CaPd2Si2 (I4/mmm), (100) surface, 6.2 Å film by PBEsol (remark: doubtful) -> density of states within about 0.2 eV of the Fermi level 0.587 states/eV per atom
β-cobalt metal(111) surface, film thickness 4.0 Å by PBE (remark: doubtful) -> density of states within about 0.2 eV of the Fermi level 3.085 states/eV per atom